Simulation summary

Task: estimate the HSE06 result for NaGaS2 (space group P-6m2).
Answer: calculated energy band gap 0.0 eV

Q: What does PBE give for BaSrCaMgSi2O8 (space group P3m1) (+1.5% uniaxial strain along [0001])?
A: The calculated lowest direct band-gap energy E_dir is 4.711 eV.

Q: What does PBEsol give for MgGeAs2 (space group Pna21) (remark: doubtful)?
A: The conduction-band effective mass is 0.07 m0.

Q: What does PBE+D3(BJ) give for MgHgTe10 (space group C2/m)?
A: The ΔH_f is 0.0 eV per atom.